First-principles data

| compound | symmetry | case | theory | remark | result |
|---|---|---|---|---|---|
| gas-phase dissociation TeH(iPr)⁻ (in loosely held pieces) → TeH + iPr⁻ | - | - | ωB97M-V//ωB97X-D3(BJ) | not checked against measurements | D(0 K) 2.43 eV |
| Rh | Fm$\bar{3}$m, no. 225 | suspended (110)-oriented film, 0.67 nm in thickness,, 5 atomic layers, 300 K, current along [001] | PBEsol + non-self-consistent spin-orbit coupling on rescaled r²SCAN geometries | not checked against measurements; functionals differ widely on its moments | conductance per unit width in the ballistic limit (Fermi energy shifted by -0.2 eV) 11.9 G₀/nm; conductance per unit width in the ballistic limit (Fermi energy shifted by -0.1 eV) 12.8 G₀/nm; conductance per unit width in the ballistic limit (Fermi energy shifted by +0.1 eV) 12.1 G₀/nm; conductance per unit width in the ballistic limit (Fermi energy shifted by +0.2 eV) 13.5 G₀/nm |
| clean m-HfO$_2$($\bar{1}$11) | - | etch step *Hf + *OH + HF(g) → *Hf-F + H2O(g) (HF turning OH into H2O; once the site has reacted with 1 HF), 1.31 nm² cell | r²SCAN+rVV10 | not checked against measurements | binding energy of the reactant on the surface before reaction (negative if bound) -0.80 eV; reaction energy at infinite separation of both reactants and products -0.35 eV; energy of reaction from the isolated reactants to the adsorbed products, without desorption -1.20 eV; reaction energy of the product desorption step 0.85 eV |
| one F atom replacing one O atom in amorphous In-Ga oxide (In:Ga atomic ratio 3:1) | - | at an O site originally bonded to Ga at 1.95 Å, In at 2.14 Å, In at 2.26 Å, In at 2.45 Å | HISS | a learned potential made the glass; not checked against measurements; one site in one model; includes a lasting rearrangement of the glass | (+/−) level's depth below the conduction band minimum -1.44 eV |
| NiF$_2$(110) slab | - | reaction Ni* + F* + Hhfac(g) → Ni(hfac)* + HF(g) at a top Ni atom (originally bonded to 5 F), 1.20 nm² cell | r²SCAN+rVV10 | not checked against measurements | reaction energy for uptake of the ligand -1.00 eV |
| gas-phase dissociative electron attachment e⁻ + ZnMe(OPh) → ZnMe + OPh⁻ | - | - | PBE0-D3(BJ)//ωB97X-D3(BJ) | not checked against measurements | thermochemical threshold at 0 K 0.88 eV |
| a-InGaZnO$_4$ cooled at a rate of 270 × 10¹² K/s | - | O atom (bonded to 2 In and 1 Ga; 2.31 Å from the defect) at interstitial H (charge -1; as a hydroxyl; nearest metals Ga at 2.3 Å, Ga at 2.8 Å, In at 3.3 Å, In at 3.3 Å and In at 3.6 Å) | r2SCAN | such values missed their lab check; a learned potential made the glass; metals trap two of the electrons, and in HSE06 such forms are almost never as stable as charge +1; the sign means little, as η is near 1 | electric quadrupole coupling constant C_Q of the O-17 nucleus -4.37 MHz; asymmetry parameter of the nuclear quadrupole interaction 0.98 |
| Cu | Fm-3m | F-H pair (F on Cu's site and interstitial H), 108-site supercell | r2SCAN | - | F–H distance in the lowest-energy configuration found 2.40 Å |
| reaction Co(CH3C(O)CHC(CH2)O)(acac)2* → Co(acac)2* + CH3C(O)CHC(CH2)O* on Co/Si-terminated CoSi(100) | - | acac: acetylacetonate | RPBE//rev-vdW-DF2 | the barrier may be too low, as DFT didn't follow the whole path; the barrier may be far too high, as the path may not begin at the reactant's lowest pose | reaction barrier measured from the adsorbed reactant 0.32 eV |
| LaZn2 | Imma | r2SCAN structure, axes a < c < b | r²SCAN + SOC | - | ballistic conductance per unit area across the (111) plane 0.520 ×10¹⁵ S/m² |
| vapor-phase exchange reaction of Zn(CH$_3$)$_2$ with SiH$_3$N(CH$_3$)$_2$ yielding Zn(N(CH$_3$)$_2$)(CH$_3$) and SiH$_3$CH$_3$ | - | - | ωB97X-D3(BJ) | - | bond length r(Zn–C) (reactant 1, reacting bond) 1.94 Å; Mayer bond index for the Zn-C bond that reacts in the first reactant 1.01; Hirshfeld atomic charge on zinc in reactant 1 0.48 e; internuclear distance of the reacting Si–N bond in the second reactant 1.72 Å; Mayer bond order (MBO) of the reactive Si–N bond in the second reactant 1.11; silicon partial charge in reactant 2 (Hirshfeld scheme) 0.34 e |
| CoSi$_2$ | Fm$\bar{3}$m, no. 225 | fluorite-type structure, in shear on (001) along [110], other stresses relaxed | RPBE | past the first instability in r2SCAN | τ$_{true}$(γ = 31.5%) 21.8 GPa; τ$_{true}$(γ = 35%) 22.7 GPa; τ$_{true}$(γ = 38.5%) 22.6 GPa; τ$_{true}$(γ = 42%) 21.4 GPa |